Computed values

DFT-HSE06 run on Al2B2N5Sc [Imm2], at the lattice parameters of GaAl2B2N5 finished: calculated direct band gap = 3.314 eV